Simulation summary

With HSE06 on r2SCAN geometries, we obtain for a Ga atom (bonded to 4 O; 3.39 Å from the defect) at interstitial H (charge -1; as H on metal; nearest metals Ga at 1.6 Å, Zn at 2.4 Å, Zn at 2.4 Å, Zn at 2.8 Å and In at 3.0 Å) in amorphous InGaZnO4 of low density (5.24 g/cm³) (remark: such values missed their lab check; a learned potential made the glass; usually not the lowest form at this charge) a ⁷¹Ga quadrupole coupling C_Q (eQV_zz/h) of 9.1 MHz.

With r2SCAN on HSE06 geometries, we obtain for a substitutional Al impurity at the Si site adjacent to a substitutional B impurity at the Si site (Al_Si–B_Si) in low quartz (SiO2) (charge -1, spin 1/2, about C1 symmetry, nucleus: Si with 4 O at 1.59 to 1.63 Å, 3.24 Å from the atom with the most spin) (remark: HSE06, which gave the structure, may spread the hole too far; the isotropic part lacks core polarization) an isotropic ²⁹Si hyperfine parameter A_iso of 2.89 MHz and an anisotropic ²⁹Si hyperfine constant b (A∥ = a + 2b) of -0.42 MHz.